First-principles data

Crystal  Symmetry  Theory  Vacuum work function [eV]
(112) ZrCuZn$_5$ surface  P4/mmm  r2SCAN  4.0
(116) ZrTa$_2$Pd$_9$ surface  I4/mmm  r2SCAN  4.8